DFT results

1. KSrRhH₆ (F4̄3m, #216), +1% biaxial strain parallel to (110): PBEsol+DMFT calculated band gap 3.07 eV
2. In₅P₂As₂Sb (Cm, #8): DFT (PBEsol) elastic Debye temperature 245.7 K
3. FeIr₅ (Cmmm, #65), -1.2% axial strain in the [100] direction: v2-sregTM net magnetic moment 0.00 μB/atom
4. Sr₂SnAgN (P4/mmm, #123): DFT (PBEsol) (remark: doubtful) Drude plasma energy (along c) 4.576 eV
5. LaPt2PdSi2 (P-3m1): MACE-MPA-0 (machine-learned potential) bulk modulus 131 GPa
6. ScIn₂AlN₄ (Cmmm, #65), at p = 4.5 GPa: RS-DDH calculated band gap 2.16 eV
7. SrMgS4 (I222): DFT (PBEsol) static dielectric constant 11.8
8. KAlSe2 (I-42d): LAK volume 29.1 Å³/atom
9. CaCdSn3O8 (Cm): DFT-LDA (remark: doubtful) hole mass (harmonic mean over directions) 3.927 m_e
10. TaCu₂Al (Cmmm, #65): HSE06 hybrid DFT density of states within about 0.4 eV of the Fermi level 0.392 states/eV per atom
11. K₂ThBr₆ (P3̄1m, #162), under uniaxial strain of +2% in the [112̄0] direction, other dimensions fixed: MS0 calculated smallest direct gap 4.492 eV
12. Ta2AlB (P63/mmc): SCAN formation energy -0.46 eV/atom